First-principles data

PBE run on fluorite-type CoSi2 (Fm-3m), (110)-oriented surface, 7.5 Å thin film finished: density of states N(E) averaged over approximately EF ± 0.2 eV = 0.644 states/eV per atom
PBEsol run on rhombohedral CdCoSn2O6 (R3) finished: heat of formation = -1.35 eV/atom
PBE run on D022 VAl3 (I4/mmm), (100) surface, 7.5 Å film finished: net magnetization = 0.14 μB/atom
HSE06 run on monoclinic HfTiO4 (P2/c) finished: calculated direct gap Eg,dir = 4.486 eV
PBE run on monoclinic HfZrO4 (P21) finished: conduction-band effective mass = 1.51 m_e
PBE+D3(BJ) run on hexagonal HfSSe (P-6m2), point defect V_S^0, calculated in a cell of 24 atoms finished: avg. 1NN radial relaxation around the defect (+ outward, − inward) = 0.296 angstrom, maximum host-atom displacement = 1.355 angstrom
PBE run on monoclinic CsRbH4P2O8 (Pm) finished: conduction-band effective mass = 0.50 m_e
PBE0@PBE run on InAlSb2 (P3m1), (11-20) surface, 6.7 Å film finished: calculated band gap = 1.71 eV
HSEsol run on Bi5SbSeTe8, point defect Se_Te^0 (site 3 of 8) in a sheet, calculated in a cell of 30 atoms finished: calculated widest band gap in the vicinity of the Fermi level = 1.218 eV, calculated E_gap (HOMO-LUMO) = 1.218 eV
PBE+D3(BJ) run on α-TeI, two-dimensional structure, 2 ML finished: average distance from each atom to its closest neighbor = 2.891 angstrom, vertical height h between the lowest and highest atoms = 12.18 angstrom, average interlayer distance d = 7.507 angstrom
vdW-DF-cx run on trigonal W2SSe3 (P3m1), point defect Br_Se (site 1 of 3), substituted fraction x = 1/12 finished: calculated widest band gap in the vicinity of the Fermi level = 0.609 eV, calculated E_gap (HOMO-LUMO) = 0.000 eV
HSE06@PBE run on LiAlS2 (P3m1), (11-20) surface, 7.5 Å film finished: EA = 3.07 eV
rSCAN run on triclinic Ge2Si (P-1), point defect V_Si^0 (next to 4 Ge), Ge-rich case, periodic cell with 24 atoms (remark: doubtful: it includes the strain energy of another functional's geometry) finished: E_f = 2.51 eV
HSE06@PBE run on monoclinic La2LuAlO6 (C2/m) finished: calculated band gap = 5.98 eV
rSCAN run on trigonal Ga3PAs2 (P3m1), point defect V_P^0 (site 2 of 2), 36-atom supercell, referenced to the pure elements (remark: doubtful: it includes the strain energy of another functional's geometry) finished: E_f = 3.54 eV
r2SCAN run on rhombohedral HfSiC2 (R3m), point defect H_i^0, 28-atom supercell, referenced to the pure elements finished: E_f = 1.00 eV